First-principles data

Mg2Cs3H7 [I4/mmm] was studied in r²SCAN, where its magnetic moment equals 0.00 μ_B/atom.